gas-phase reaction Hf(NEtMe)(OMe)3 → Hf(NEtMe)(OMe)2 + OMe / a collision-limit estimate on ωB97M-V//PBE0-D3(BJ) (remark: not checked against measurements) / upper bound on log10(k∞/s⁻¹) at 200 °C: -34.7 / upper bound on log10(k∞/s⁻¹) at 300 °C: -25.3 / upper bound on log10(k∞/s⁻¹) at 400 °C: -18.7
gas-phase reaction InMe3(NH2Me) → InMe3 + MeNH2 / a collision-limit estimate on CCSD(T)//PBE0-D3(BJ) (remark: not checked against measurements) / upper bound on log10(k∞/s⁻¹) at 200 °C: 9.8 / upper bound on log10(k∞/s⁻¹) at 300 °C: 11.2 / upper bound on log10(k∞/s⁻¹) at 400 °C: 12.1
gas-phase reaction Sn(NEtMe)2 → Sn(NEtMe) + NEtMe / a collision-limit estimate on CCSD(T)//PBE0-D3(BJ) (remark: not checked against measurements) / upper bound on log10(k∞/s⁻¹) at 200 °C: -7.4 / upper bound on log10(k∞/s⁻¹) at 300 °C: -2.5 / upper bound on log10(k∞/s⁻¹) at 400 °C: 0.9
gas-phase reaction [InH2(OEt)]2 → 2 InH2(OEt) / a collision-limit estimate on PBE0-D3(BJ) (remark: not checked against measurements) / upper bound on log10(k∞/s⁻¹) at 200 °C: -2.0 / upper bound on log10(k∞/s⁻¹) at 300 °C: 1.9 / upper bound on log10(k∞/s⁻¹) at 400 °C: 4.6
gas-phase reaction CaMe2 → CaMe + Me / a collision-limit estimate on PBE0-D3(BJ) (remark: not checked against measurements) / upper bound on log10(k∞/s⁻¹) at 200 °C: -5.6 / upper bound on log10(k∞/s⁻¹) at 300 °C: -1.7 / upper bound on log10(k∞/s⁻¹) at 400 °C: 1.0
gas-phase reaction Li(NEt2) → Li + NEt2 / a collision-limit estimate on ωB97M(2)//PBE0-D3(BJ) (remark: not checked against measurements) / upper bound on log10(k∞/s⁻¹) at 200 °C: -10.7 / upper bound on log10(k∞/s⁻¹) at 300 °C: -6.0 / upper bound on log10(k∞/s⁻¹) at 400 °C: -2.7
gas-phase reaction Cu(nacnac)(py) → Cu(nacnac) + pyridine, nacnac: N,N'-dimethyl-2,4-pentanediiminato, py: pyridine / a collision-limit estimate on CCSD(T)//PBE0-D3(BJ) (remark: not checked against measurements) / upper bound on log10(k∞/s⁻¹) at 200 °C: 8.2 / upper bound on log10(k∞/s⁻¹) at 300 °C: 10.0 / upper bound on log10(k∞/s⁻¹) at 400 °C: 11.3
gas-phase reaction Sc(mmp)3 → Sc(mmp)2 + mmp, mmp: 1-methoxy-2-methyl-2-propoxo / a collision-limit estimate on r²SCAN-D4//PBE0-D3(BJ) (remark: not checked against measurements) / upper bound on log10(k∞/s⁻¹) at 200 °C: -34.7 / upper bound on log10(k∞/s⁻¹) at 300 °C: -24.8 / upper bound on log10(k∞/s⁻¹) at 400 °C: -17.9
gas-phase reaction [Sn(NMe2)2]2 → 2 Sn(NMe2)2 / a collision-limit estimate on ωB97M-V//PBE0-D3(BJ) (remark: not checked against measurements) / upper bound on log10(k∞/s⁻¹) at 200 °C: 5.0 / upper bound on log10(k∞/s⁻¹) at 300 °C: 7.6 / upper bound on log10(k∞/s⁻¹) at 400 °C: 9.4
gas-phase reaction MoO2Cl2(py) → MoO2Cl2 + pyridine, py: pyridine / a collision-limit estimate on ωB97M(2)//PBE0-D3(BJ) (remark: not checked against measurements) / upper bound on log10(k∞/s⁻¹) at 200 °C: 9.8 / upper bound on log10(k∞/s⁻¹) at 300 °C: 11.3 / upper bound on log10(k∞/s⁻¹) at 400 °C: 12.4
gas-phase reaction MoO2(iPr-amd)2 → MoO(iPr-amd)2 + O, iPr-amd: N,N'-diisopropylacetamidinato / a collision-limit estimate on r²SCAN-D4//PBE0-D3(BJ) (remark: not checked against measurements; the functionals disagree widely) / upper bound on log10(k∞/s⁻¹) at 200 °C: -45.6 / upper bound on log10(k∞/s⁻¹) at 300 °C: -34.6 / upper bound on log10(k∞/s⁻¹) at 400 °C: -26.8
the gas-phase reaction ReO3(OiPr) → ReO3 + OiPr / a collision-limit estimate on ωB97M(2)//PBE0-D3(BJ) (remark: not checked against measurements) / upper bound on log10(k∞/s⁻¹) at 200 °C: -27.0 / upper bound on log10(k∞/s⁻¹) at 300 °C: -18.9 / upper bound on log10(k∞/s⁻¹) at 400 °C: -13.2
gas-phase reaction Rh(iPr-amd)3 → Rh(iPr-amd)2 + iPr-amd, iPr-amd: N,N'-diisopropylacetamidinato / a collision-limit estimate on ωB97M-V//PBE0-D3(BJ) (remark: not checked against measurements) / upper bound on log10(k∞/s⁻¹) at 200 °C: -7.1 / upper bound on log10(k∞/s⁻¹) at 300 °C: -1.7 / upper bound on log10(k∞/s⁻¹) at 400 °C: 2.0
the gas-phase reaction MoF5(OEt) → MoF5 + OEt / a collision-limit estimate on r²SCAN-D4//PBE0-D3(BJ) (remark: not checked against measurements) / upper bound on log10(k∞/s⁻¹) at 200 °C: -11.9 / upper bound on log10(k∞/s⁻¹) at 300 °C: -6.3 / upper bound on log10(k∞/s⁻¹) at 400 °C: -2.4
gas-phase reaction Ru(CO)4(NCMe) → Ru(CO)3(NCMe) + CO, NCMe: acetonitrile / a collision-limit estimate on r²SCAN-D4//PBE0-D3(BJ) (remark: not checked against measurements) / upper bound on log10(k∞/s⁻¹) at 200 °C: 4.6 / upper bound on log10(k∞/s⁻¹) at 300 °C: 7.0 / upper bound on log10(k∞/s⁻¹) at 400 °C: 8.7
gas-phase reaction GaEt3(NMe3) → GaEt3 + NMe3 / a collision-limit estimate on ωB97M-V//PBE0-D3(BJ) (remark: not checked against measurements) / upper bound on log10(k∞/s⁻¹) at 200 °C: 9.4 / upper bound on log10(k∞/s⁻¹) at 300 °C: 10.9 / upper bound on log10(k∞/s⁻¹) at 400 °C: 12.0
the gas-phase reaction In(NH2)(NMe2)2 → In(NH2)(NMe2) + NMe2 / a collision-limit estimate on r²SCAN-D4//PBE0-D3(BJ) (remark: not checked against measurements) / upper bound on log10(k∞/s⁻¹) at 200 °C: -2.1 / upper bound on log10(k∞/s⁻¹) at 300 °C: 1.7 / upper bound on log10(k∞/s⁻¹) at 400 °C: 4.3
gas-phase reaction Al(Me-amd)3 → Al(Me-amd)2 + Me-amd, Me-amd: N,N'-dimethylacetamidinato / a collision-limit estimate on ωB97M(2)//PBE0-D3(BJ) (remark: not checked against measurements) / upper bound on log10(k∞/s⁻¹) at 200 °C: -31.1 / upper bound on log10(k∞/s⁻¹) at 300 °C: -22.0 / upper bound on log10(k∞/s⁻¹) at 400 °C: -15.7
the gas-phase reaction Si(OMe)3(OEt) → Si(OMe)2(OEt) + OMe / a collision-limit estimate on CCSD(T)//PBE0-D3(BJ) (remark: not checked against measurements) / upper bound on log10(k∞/s⁻¹) at 200 °C: -38.4 / upper bound on log10(k∞/s⁻¹) at 300 °C: -28.3 / upper bound on log10(k∞/s⁻¹) at 400 °C: -21.2
gas-phase reaction WCl5(OtBu) → WCl5 + OtBu / a collision-limit estimate on CCSD(T)//PBE0-D3(BJ) (remark: not checked against measurements; spin-orbit coupling is treated only roughly) / upper bound on log10(k∞/s⁻¹) at 200 °C: -13.2 / upper bound on log10(k∞/s⁻¹) at 300 °C: -7.5 / upper bound on log10(k∞/s⁻¹) at 400 °C: -3.4
gas-phase reaction [AgEt]2 → 2 AgEt / a collision-limit estimate on CCSD(T)//PBE0-D3(BJ) (remark: not checked against measurements) / upper bound on log10(k∞/s⁻¹) at 200 °C: 9.1 / upper bound on log10(k∞/s⁻¹) at 300 °C: 10.6 / upper bound on log10(k∞/s⁻¹) at 400 °C: 11.6
the gas-phase reaction Li(dmp) → Li + dmp, dmp: 3-dimethylaminopropyl / a collision-limit estimate on ωB97M-V//PBE0-D3(BJ) (remark: not checked against measurements) / upper bound on log10(k∞/s⁻¹) at 200 °C: -9.9 / upper bound on log10(k∞/s⁻¹) at 300 °C: -5.1 / upper bound on log10(k∞/s⁻¹) at 400 °C: -1.8
gas-phase reaction SeH(SH) → SeH + SH / a collision-limit estimate on r²SCAN-D4//PBE0-D3(BJ) (remark: not checked against measurements) / upper bound on log10(k∞/s⁻¹) at 200 °C: -9.3 / upper bound on log10(k∞/s⁻¹) at 300 °C: -4.9 / upper bound on log10(k∞/s⁻¹) at 400 °C: -1.7
gas-phase reaction SeClBr → SeCl + Br / a collision-limit estimate on PBE0-D3(BJ) (remark: not checked against measurements) / upper bound on log10(k∞/s⁻¹) at 200 °C: -7.1 / upper bound on log10(k∞/s⁻¹) at 300 °C: -3.2 / upper bound on log10(k∞/s⁻¹) at 400 °C: -0.5